a free-standing (100) film of 3 cation layers cut from tetragonal (P42/nmc) ZrO2, indexed on a 3.6 × 3.6 × 5.2 Å cell, bare | one-shot HSE06 on r2SCAN+rVV10 orbitals and geometries (remark: not checked against measurements; the film left that phase as it relaxed, and what it became depends on the search; the k-mesh can miss a band edge) | ionization energy (IE) on the side with the higher vacuum energy: 8.38 eV | ionization energy of the surface with the lower vacuum level: 8.29 eV | higher-vacuum-level-side electron affinity: 2.80 eV | E_EA on the low-vacuum-level side of the slab: 2.72 eV | calculated VBM–CBM gap (counting any surface states): 5.6 eV
free-standing Hf0.5Zr0.5O2 slab (parent phase: polar orthorhombic Pca21, orientation: (010), cation layers: 8), polar axis c, Hf and Zr in alternate planes, in-plane lattice relaxed, with areas as cut, bare | one-shot HSE06 on r2SCAN+rVV10 orbitals and geometries (remark: this method missed its lab check; the k-mesh can miss a band edge) | ionization energy (IE) from the bulk VBM to the mean vacuum level of the two faces: 8.49 eV
free-standing HfO2 slab (parent phase: polar orthorhombic Pca21, orientation: (011), cation layers: 8), polar c axis, 3 O replaced with F (2 F per O) on each face of a 37 Å² surface cell | r2SCAN+rVV10 (remark: the same calculation in HSE06 missed its lab check; the k-mesh can miss a band edge) | ionization energy from the bulk VBM at the positive polar surface: 8.39 eV | bulk-referenced IP on the negative side of the polarization: 9.54 eV